DFT results

Ca2NiCoN2 (space group P42/mnm) by DFT (r2SCAN) => size of the Ni NMR quadrupolar coupling CQ 12.2 MHz, highest nuclear quadrupole resonance frequency of nickel 6.23 MHz, Vzz(Co) 1.33 ×10²¹ V/m², ηQ(Co) 0.13, size of the Co NMR quadrupolar coupling CQ 13.5 MHz, highest nuclear quadrupole resonance frequency of cobalt 2.90 MHz